Compound, Case, Theory, Remark, Result
"monoclinic HfO2 (-111), hydroxylated to 2.3 terminal and 2.3 bridging OH per nm², with 4.6 HF adsorbed per nm²", 1.31 nm² surface cell, r2SCAN+rVV10, "a rebuilt layer, which a real surface needn't reach", Bader charge state (average net charge) of newly added F attached to 1 Hf -0.79 e; ⟨d(F–Hf)⟩ for added F bonded to 1 Hf 2.088 Å
restructured a-SiO2 with OH groups after adsorption of 0.7 HCl molecules per nm², 1.45 nm² surface cell, r2SCAN+rVV10, one patch of a glass that a learned potential made, Bader charge state (average net charge) of newly added H attached to 1 Cl 0.41 e; ⟨d(H–Cl)⟩ for added H bonded to 1 Cl 1.317 Å
"amorphous Si3N4 with NH2 and NH (rearranged, 0.9 HF adsorbed per nm²)", 1.16 nm² surface cell, r2SCAN+rVV10, "a rebuilt layer, which a real surface needn't reach; one patch of a glass that a learned potential made", Bader charge state (average net charge) of newly added H attached to 1 N 0.42 e; ⟨d(H–N)⟩ for added H bonded to 1 N 1.001 Å
"dimer-reconstructed Si(100)-(2×1) surface, each dimer atom capped by one H, after uptake of 3.4 HF nm⁻²", 1.18 nm² surface cell, r2SCAN+rVV10, "a rebuilt layer, which a real surface needn't reach", Bader charge state (average net charge) of newly added H attached to 1 Si -0.67 e; ⟨d(H–Si)⟩ for added H bonded to 1 Si 1.489 Å